We ran RPBE//rev-vdW-DF2 on the reaction Ni(acac)2* → Ni(CH3C(O)CHC(CH2)O)(acac)* + H* on Al-terminated Ni2Al3(10-11) (acac: acetylacetonate) (remark: this method puts whole depositions too far uphill) and found that its surface reaction energy ΔE, each adsorbate in its own cell is -0.25 eV.
We ran r2SCAN+rVV10 on hydroxylated monoclinic HfO₂(001) (7.6 bridging OH per nm²) with adsorbed NO (coverage 0.95 per nm², intact) and found that its shortest N_ads–Hf_surf bond distance is 2.50 angstrom, its d_min(H···N) for O-H···N hydrogen bonds donated by the surface is 2.30 angstrom and its largest Δd(N-O) on adsorption is 0.000 angstrom.
We ran LAK on r2SCAN geometries on an O atom (bonded to 3 In at 2.03 to 2.10 Å) in amorphous ternary oxide containing indium and zinc in a mole ratio of 5 to 1 (defect-free, quenched sample 3) (remark: such values missed their lab check; a learned potential made the glass) and found that its C_Q(¹⁷O) is 4.14 MHz.
When the reaction SiH3N(CH3)2* → N(CH3)2* + SiH3* on Si-terminated C54-TiSi2(111) precovered with 17.6 Ti per nm² (1.36 nm² cell) is calculated with harmonic transition-state theory on optB88-vdW//rev-vdW-DF2 (remark: the same calculation in rev-vdW-DF2 missed its lab check on clean surfaces' barriers; the program warned about an electronic state; an adsorbed state may be short-lived; it may split as it lands; may be too fast, as any rise to the separated fragments isn't counted), the log10 k_f(200 °C) in s⁻¹ is 11.3, the log10 k_f(300 °C) in s⁻¹ is 11.7 and the log10 k_f(400 °C) in s⁻¹ is 11.9.
We ran HSE06 on r2SCAN geometries on W interstitial at the perfect 60° dislocation in Si [#227] (Burgers vector 1/2⟨110⟩, line along ⟨110⟩, glide plane (111), core structure: glide set, with a 5/7 ring and its core atoms paired along the line, one defect per 15.4 Å of line) (remark: the same calculation in r2SCAN missed its lab check) and found that its binding energy to the dislocation (positive = attractive) at a Fermi level 0.23 eV above the VBM is 0.61 eV and its binding energy to the dislocation (positive = attractive) at a Fermi level 0.73 eV above the VBM is 0.65 eV.
When an O atom (bonded to 3 Ti at 2.18 to 2.19 Å and 2 Zr at 2.27 to 2.36 Å; 2.9 Å from the defect's centre; 1.3 Å outside the electrode's outer plane that the polarization points away from) at H on O's site (1.2 Å outside the electrode's outer plane that the polarization points away from) in a stack of TiN(111)/o-Hf₀.₅Zr₀.₅O₂/TiN(111) capacitor with 5.6 excess O atoms/nm² is calculated with r2SCAN ΔSCF (remark: atoms' shifts narrowly missed their lab check; one small model of the interface; the oxide has a head-to-head domain wall), the O 1s binding energy shift with respect to the same atom without the defect is 0.07 eV.
We ran r2SCAN+rVV10 on rescaled rev-vdW-DF2 geometries on O in-diffusion at Si-terminated NbSi₂(101̄2) (the most weakly bound atom of an adsorbed layer of 9.8 O atoms/nm² (10 per cell), with the others left on the surface, from its most stable site on the surface to that up to 2.15 Å deep) (remark: not checked against measurements; the layer reconstructs the surface, and other reconstructions may be lower; metastable, as a structure with one of the layer's atoms under the surface lies lower; the saddle leads to a state with another adatom moved) and found that its overall barrier height excluding zero-point energy is 2.30 eV.
We ran r2SCAN+rVV10 on the band of the scissor of NH2 bonded to Hf and Si (one mode per cell) at the reacting site before the step N-Hf(NH2)(NMe2)2* + NH3 → N-Hf(NH2)2(NMe2)* + HNMe2 (earlier: Hf(NMe2)4 binds at N-H and loses NMe2 as HNMe2, then NH3 replaces the grafted group's NMe2 with NH2, releasing HNMe2) on β-Si3N4(0001) with 6.0 NH2 and 6.0 NH per nm² (1.5 nm² cell) (remark: not checked against measurements) and found that its infrared intensity per cell for polarization perpendicular to the surface is 4.3 km/mol.
We ran HSE06 on r2SCAN geometries on an O atom (bonded to 3 In and 1 Ga; to 2 In and 1 Ga without the defect; 2.60 Å from the defect) at interstitial H (charge -1; as H on metal; nearest metals In at 1.9 Å, In at 2.0 Å, Ga at 3.2 Å, Ga at 3.2 Å and In at 3.5 Å) in amorphous ternary oxide containing indium and gallium in a mole ratio of 1 to 2 (remark: such values missed their lab check; a learned potential made the glass; usually not the lowest form at this charge; includes a lasting rearrangement of the glass) and found that its C_Q(¹⁷O) is 2.09 MHz.
When a Cl atom (bonded to Si, and to Mo of the surface; one of 2 alike) of intact adsorbed SiMeCl3 on Mo(110) (clean surface) (coverage 0.89 per nm²) is calculated with r2SCAN ΔSCF on r2SCAN+rVV10 geometries (remark: not checked against measurements; at best metastable, as a reacted form is lower), the core-level Cl 2p3/2 binding-energy shift (relative to Cl bonded to Si in gaseous SiMeCl3, after adding the adsorbate-free surface's work function) is -0.96 eV, the initial-state part of the Cl 2p3/2 shift (relative to Cl bonded to Si in gaseous SiMeCl3, after adding the adsorbate-free surface's work function) is 1.63 eV and the final-state (screening) part of the Cl 2p3/2 shift (relative to Cl bonded to Si in gaseous SiMeCl3, after adding the adsorbate-free surface's work function) is -2.59 eV.
When the point defect Ti_Ga in zinc blende GaP [#216] (charge 0, spin 1/2, about D2 symmetry, nucleus: P with 4 Ga at 2.36 Å, 5.95 Å from the atom with the most spin, mean of 4 alike) is calculated with PBEsol on HSE06 geometries (remark: another electronic state than HSE06's), the integrated spin magnetization in the atom's Voronoi volume is -0.002 electrons.
When the band of the O-H stretch of OH bonded to Hf (the highest in wavenumber of 3 such; one mode per cell) at the reacting site before the step Hf-O-H* + Zr(NMe2)4 → Hf-O-Zr(NMe2)3* + HNMe2 (earlier: HfCl4 binds at O-H and loses Cl as HCl, then H2O replaces the grafted group's Cl with OH, releasing HCl (three times)) on α-cristobalite SiO2(101) with 4.9 single silanols per nm² (1.6 nm² cell) is calculated with DFT-PBEsol (remark: not checked against measurements; rough, from few k-points), the in-plane IR intensity per cell (x + y) is 76 km/mol.